Computed values

Within r²SCAN+rVV10, LiMgI3 (space group P-31m) is found to have a magnetic moment of 0.00 μ_B/atom.
1.1 µm of Al3InAs4, doped to 1e15 cm⁻³ was studied in VASP (PBE), where its BV equals 45.4 V, its log10(J_tunnel) at VBR equals -11.9 A/cm² and its field strength for a hole impact ionisation rate of 10⁴ per cm equals 0.480 MV/cm.
Al4LaBa (space group P6/mmm) was studied in r2SCAN meta-GGA, where its volume per atom equals 28.7 Å^3/atom.
Within VASP (PBEsol with hybrid band edges), InP containing 10^19.3 Cd atoms/cm³, grown at 1000 °C and anion richness 0.65 (0 = anion-poor, 1 = anion-rich) is found to have a log10 of the p-type carrier density in 1/cm³ of 18.99, a thermal ionisation energy of the acceptor of 0.0406 eV, a decimal logarithm of the solubility in atoms per cubic centimetre of 19.29 and a dopant supersaturation of 0.00198 eV.
Tl2CdCl4 (space group C2/c) was studied in r²SCAN+rVV10, where its calculated band gap Eg equals 3.66 eV.
AlInSiS4 (space group I222) was studied in r2SCAN meta-GGA, where its volume per atom equals 25.8 Å^3/atom.
GaTeI (space group Pmn2_1) was studied in HSE06 hybrid DFT, where its calculated smallest valence-to-conduction band separation at the same k-point equals 2.39 eV.
Within r²SCAN+rVV10, PdCa2H4(103) surface (space group I4/mmm) is found to have an ionization energy of 3.90 eV.